crystal, space group, system, theory, remark, formation energy [eV]
BaCu2GaSe4, I-42m, "neutral antisite Ga on the Se sublattice (Ga_Se), 32-atom simulation cell, with respect to the elemental phases", WC, doubtful: it includes the strain energy of another functional's geometry, 1.75